Calculated properties

When the reaction O-H* + Ru(tmm)(CO)3 → O-Ru(CO)3(tmm·H)* (Ru(tmm)(CO)3 = tricarbonyl(trimethylenemethane)ruthenium) at a full inhibitor layer of bis(dimethylamino)dimethylsilane (bound by SiMe2(NMe2)2 + H* → SiC4H12N* + C2H7N; 1.7 per nm²), less one molecule per cell, on a-HfO$_2$ slab with 6.7 surface OH per nm² (1.19 nm² cell) is calculated with r2SCAN+rVV10 (remark: one patch of a glass that a learned potential made), the Bader charge on the reacting O atom in the transition state is -1.29 e, the Bader charge on the reacting H atom in the transition state is 0.23 e, the Bader charge on the reacting Ru atom in the transition state is 0.97 e and the Bader charge on the reacting C atom in the transition state is -0.20 e.
We ran r2SCAN+rVV10 on the reaction O-H* + MoO2Cl2 → O-MoO2Cl* + HCl at a full inhibitor layer of 1,2,4-triazole (bound by triazole + OH* → C2H2N3* + H2O; 3.4 per nm²), less one molecule per cell, on a-SiO$_2$ slab with 4.1 surface OH per nm² (1.45 nm² cell) (remark: one patch of a glass that a learned potential made; the slab has a lower form) and found that its Bader charge on the reacting O atom in the transition state is -1.44 e, its Bader charge on the reacting H atom in the transition state is 0.54 e, its Bader charge on the reacting Mo atom in the transition state is 2.59 e and its Bader charge on the reacting Cl atom in the transition state is -0.62 e.
When the reaction Mo(CO)6 → Mo(CO)5* + CO at a full inhibitor layer of butylamine (bound by BuNH2 + OH* → C4H10N* + H2O; 3.6 per nm²), less one molecule per cell, on amorphous Al2O3 with 7.2 OH per nm² (1.11 nm² cell) is calculated with r2SCAN+rVV10 (remark: an unconfirmed saddle; one patch of a glass that a learned potential made; the slab has a lower form), the Bader charge on the reacting O atom in the transition state is -1.40 e, the Bader charge on the reacting Mo atom in the transition state is 1.47 e and the Bader charge on the reacting C atom in the transition state is 1.15 e.